DFT results

Within WC, TiSiC2 (space group P-4m2) (+2.4% uniaxial strain along [100], other dimensions held) is found to have a calculated bandgap energy of 0.43 eV.
Sr3ZrAl2O9 (space group P-3m1) was studied in r²SCAN, where its calculated bandgap energy equals 0.00 eV.